First-principles data

The reaction GeCl4(g) + H* → GeCl3* + HCl(g) (exchange with a surface group; the two bonds swap partners) at a surface Si atom on H-terminated Si(001)-(2×1) (2.36 nm² cell) was studied in transition-state theory on rev-vdW-DF2//r²SCAN+rVV10 (remark: not checked against measurements), where its base-10 logarithm of the rate constant (s⁻¹) at 800 °C, with the adsorbed state as the initial state equals 6.8.

The reaction O-Hf(MeCp)2(OMe)* + H2O + H2O → O-Hf(MeCp)2(OH)* + MeOH + H2O (co-reactant's ligand exchange; following O-H* + Hf(MeCp)2Me(OMe) → O-Hf(MeCp)2(OMe)* + CH4; the grafted Hf is bonded to one O of the surface) on hydroxylated α-cristobalite SiO2(101) with 4.9 single silanols per nm² (1.63 nm² cell) was studied in transition-state theory on HSE06-D3(BJ)//r²SCAN+rVV10 (remark: r2SCAN+rVV10 missed its lab check on barriers; a higher saddle may lie on the way; the products lie above the transition state), where its base-10 logarithm of the rate constant (s⁻¹) at 100 °C, with the adsorbed state as the initial state equals -0.2, its base-10 logarithm of the rate constant (s⁻¹) at 200 °C, with the adsorbed state as the initial state equals 2.2, its base-10 logarithm of the rate constant (s⁻¹) at 300 °C, with the adsorbed state as the initial state equals 3.7 and its base-10 logarithm of the rate constant (s⁻¹) at 400 °C, with the adsorbed state as the initial state equals 4.8.

The reaction Ge (second layer) + Si (top layer) → Ge (top layer) + Si (second layer) (direct exchange between the top two layers; the two bonded atoms swap places directly, with no adatom or vacancy to help) on H-covered Si(001)-2×1 (2.36 nm² cell) was studied in transition-state theory on rev-vdW-DF2//r²SCAN+rVV10 (remark: not checked against measurements; a bare dimer is flat rather than buckled in some state; a higher saddle may lie on the way), where its log₁₀ of the first-order rate constant for barrier crossing at 400 °C, in s⁻¹ equals -10.8, its log₁₀ of the first-order rate constant for barrier crossing at 600 °C, in s⁻¹ equals -5.0, its log₁₀ of the first-order rate constant for barrier crossing at 800 °C, in s⁻¹ equals -1.3 and its log₁₀ of the first-order rate constant for barrier crossing at 1000 °C, in s⁻¹ equals 1.2.